Calculated properties

RhKO2 (No. 166), N_O center, 25% N by HSE06 → calculated largest energy gap near the Fermi level 1.438 eV, calculated gap between the highest occupied and lowest unoccupied levels 1.438 eV, total magnetization of the cell 1 Bohr magnetons, maximum local spin moment 0.397 Bohr magnetons
ZnMoZrHf (No. 216), (110) surface plane, 9.3 Å film by optB86b-vdW (remark: doubtful: it includes the strain energy of another functional's geometry) → surface energy σ 2.04 J/m2
TiHf3Se8 (No. 164), Br_Se center (site 3 of 4), 1 in 24 by OFR2 (remark: doubtful: it includes the strain energy of another functional's geometry) → substitution energy -0.62 eV
PtRuTa2 (No. 139), (100) surface plane, 8.1 Å film by r²SCAN+D3(BJ)-ATM+SOC → workfunction 4.63 eV
W2Nb (No. 65) by PBEsol → atomic volume 16.2 Å³ per atom
SnCd4Se5 (No. 12), Al_Cd center (site 1 of 2), 1 in 12 by r²SCAN+rVV10 → density of states within about 0.4 eV of the Fermi energy 0.080 states/eV per atom
PdTcO4 (No. 14) by vdW-DF3-opt1 → density of states within about 0.4 eV of the Fermi energy 0.533 states/eV per atom
A15 V3Ge (Pm-3n), Mg substituting for Ge, 1 in 8 by LDA → density of states within about 0.4 eV of the Fermi energy 1.313 states/eV per atom
CdIn2SnO6 (R3), neutral Cd-on-In antisite (site 2 of 2), 30-atom cell, from the pure elements by optB88-vdW (remark: doubtful: it includes the strain energy of another functional's geometry) → defect formation energy 2.89 eV
Sn3Au5In6Ag (No. 1), neutral V_Sn center (site 2 of 3), 30-atom cell by r²SCAN → mean outward relaxation of the nearest neighbours around the defect 0.091 Å, maximum host-atom displacement 0.251 Å
ScIn2Se4 (R-3m), sheet, 2 layers by HSE06+D3(BJ) → density of states within about 0.2 eV of the Fermi energy 0.436 states/eV per atom
NiTaSi (No. 62), neutral Si_Ni center, 24-atom cell by LDA → density of states within about 0.4 eV of the Fermi energy 0.439 states/eV per atom
AlIn2N2As (No. 44), neutral F_i center, 30-atom cell by PBEsol → density of states within about 0.4 eV of the Fermi energy 0.087 states/eV per atom
2H-WTe2 (P63/mmc), Sc substituting for W, 1 in 8 by rVV10 (remark: doubtful) → total magnetization of the cell 0.352 Bohr magnetons, maximum local spin moment 0.073 Bohr magnetons
Zn3Cd3S2Se4 (No. 6) by PBEsol → calculated E_g 0.67 eV
In2CuAsTe2 (No. 22) by PBEsol (remark: doubtful: it relaxed to a cell whose proportions differ from the given one's by over 8%) → Hill shear modulus 22.15 GPa, polycrystalline Young's modulus (Hill) 58.32 GPa, single-crystal elastic constant C11 86.57 GPa, single-crystal elastic constant C12 27.43 GPa, single-crystal elastic constant C13 43.90 GPa, single-crystal elastic constant C33 73.86 GPa
ScNiC2 (P4/nmm), (100) surface, 8.3 Å film by r²SCAN → surface energy σ 2.20 J/m2
orthorhombic MnCsO4, (001) surface plane, 11.9 Å film by r²SCAN → E_vac − E_VBM 7.49 eV
CuFrO2 (No. 63), (100) surface plane, 8.2 Å film by PBEsol → E_vac − E_VBM 3.67 eV
ThCr2Si2-type Co2SrSi2 (No. 139), (100) surface plane, 7.8 Å film by r²SCAN → workfunction 3.83 eV
Sn4Zn4AsP5Sb2 (No. 1) by r²SCAN → atomic volume 24.9 Å³ per atom
Si2GeSn (No. 25), neutral V_Sn center, under +1.5% of biaxial strain in the (001) plane ({001} on the underlying tetragonal axes), 32-atom cell by LDA → calculated gap between the highest occupied and lowest unoccupied levels 0.000 eV
Hg3Cd4Te7 (No. 160), Mg_Cd center (site 3 of 4), 1 in 12 by GAM (remark: doubtful: it includes the strain energy of another functional's geometry) → substitution energy -0.14 eV
BeRbCl3 (No. 36) by CAM-B3LYP → calculated largest energy gap near the Fermi level 9.664 eV, calculated gap between the highest occupied and lowest unoccupied levels 9.664 eV
W2VGeSi5 (No. 42), (010) surface plane, 6.8 Å film by PET-MAD-S 1.6 (machine-learned potential) → surface energy σ 2.35 J/m2
YZr3Al8 (R3m), Nb substituting for Zr (next to 12 Al and 4 Zr), 1 in 12 by HSE06 → density of states within about 0.4 eV of the Fermi energy 0.303 states/eV per atom
K2B2Se7 (No. 2), neutral B_Se center (site 3 of 4), 44-atom cell, from the pure elements by r²SCAN → defect formation energy 2.54 eV
NiCoTaSi3 (No. 160), Mn_Co center, 1 in 4 by SG4 → density of states within about 0.4 eV of the Fermi energy 0.304 states/eV per atom
NaHgPbSb (F-43m), Bi substituting for Sb, 1 in 8 by OFR2 → substitution energy -0.01 eV
CdCs3Cl5 (No. 140), neutral V_Cs center (8-fold site), 36-atom cell by HSE06 → calculated largest energy gap near the Fermi level 4.071 eV, total magnetization of the cell 1 Bohr magnetons, maximum local spin moment 0.347 Bohr magnetons
SnGe11 (No. 25), neutral Li_i center, 24-atom cell by TPSS → density of states within about 0.4 eV of the Fermi energy 0.206 states/eV per atom
NiSn2F6 (No. 147) by HSE06 → conduction-band effective mass 1.37 m₀